* hexagonal cobalt aluminum gallium silicide Co6AlGaSi4 (P6/mmm): r2SCAN E_form -0.35 eV atom⁻¹
* AgAuSn8 (C222): MS2 (remark: doubtful: it includes the strain energy of another functional's geometry) E_form -0.07 eV atom⁻¹
* trigonal Mo2ReS4Se2 (P3m1): r²SCAN+D3(BJ) (remark: doubtful: it includes the strain energy of another functional's geometry) E_form -0.73 eV atom⁻¹
* Hg2Mg3SSe4 (R3m): PET-MAD-S 1.6 (machine-learned potential) E_form -0.99 eV atom⁻¹
* Ag2SbF8 (C2/m): OFR2 (remark: doubtful: it includes the strain energy of another functional's geometry) E_form -1.71 eV atom⁻¹
* cubic intermetallic NiRu7 (Fm-3m): vdW-DF (remark: doubtful: it includes the strain energy of another functional's geometry) E_form 0.18 eV atom⁻¹
* orthorhombic intermetallic Ni5Ag3 (Pmm2): OFR2 (remark: doubtful: it includes the strain energy of another functional's geometry) E_form 0.27 eV atom⁻¹
* tetragonal scandium nickel silicide ScNi2Si3 (I4/mmm): PET-OMat-S (machine-learned potential) E_form -0.67 eV atom⁻¹
* tetragonal InAl4P4As (I-4): r2SCAN E_form -0.65 eV atom⁻¹
* monoclinic intermetallic Ru2Pd8Ga (C2/m): r2SCAN (remark: doubtful: it includes the strain energy of another functional's geometry) E_form -0.06 eV atom⁻¹
* monoclinic zirconium tungsten vanadium carbide ZrWV2C4 (C2/m): PBEsol E_form -0.44 eV atom⁻¹
* PbSnZn2Te4 (C2/m): BLYP (remark: doubtful: it includes the strain energy of another functional's geometry) E_form -0.24 eV atom⁻¹
* rhombohedral Sc3YSe3S3 (R3): MACE-MPA-0 (machine-learned potential) E_form -1.82 eV atom⁻¹
* VNi3Si2 (P-6m2): PBEsol E_form -0.35 eV atom⁻¹
* triclinic intermetallic Cu4Al5 (P-1): HSE06 E_form -0.10 eV atom⁻¹
* hexagonal intermetallic Y6PdIn2 (P-62m): r2SCAN E_form -0.53 eV atom⁻¹